Simulation summary

Within DFT-r2SCAN, an additional platinum atom in the amorphous InGaZnO4 matrix (charge state q = +2, lowest-energy site per supercell, averaged over supercells) (remark: this method missed its lab check; a learned potential made the glass) is found to have a nearest-neighbour distance from Pt of 2.01 Å.